- BaSiV2O8 (#164): DFT-r2SCAN Hill shear modulus 49.03 GPa, aggregate Young's modulus Y (VRH) 124.0 GPa, elastic modulus C11 204.0 GPa, elastic modulus C12 95.77 GPa, elastic modulus C13 41.36 GPa
- Ga5Al2Sb7 (#119): PET-MAD-S 1.6+D3(BJ) (machine-learned potential) Hill shear modulus 28.12 GPa, aggregate Young's modulus Y (VRH) 71.44 GPa, elastic modulus C11 95.35 GPa, elastic modulus C12 20.69 GPa, elastic modulus C13 39.49 GPa, elastic modulus C33 76.65 GPa
- Re5Fe (Cmmm), on the lattice of Mn5Fe: DFT-PBEsol Hill shear modulus 377.9 GPa, aggregate Young's modulus Y (VRH) 1012 GPa, VRH Poisson's ratio 0.339, polycrystalline longitudinal elastic wave velocity v_l 7.757 km s⁻¹, aggregate shear-wave velocity V_S 3.825 km s⁻¹, Debye temperature Θ_D from the average sound velocity 582.5 K
- CaZnOTe (#186): MACE-MPA-0 (machine-learned potential) Hill shear modulus 22.30 GPa, aggregate Young's modulus Y (VRH) 58.01 GPa, elastic modulus C11 93.80 GPa, elastic modulus C12 42.90 GPa, elastic modulus C13 25.94 GPa, elastic modulus C33 69.50 GPa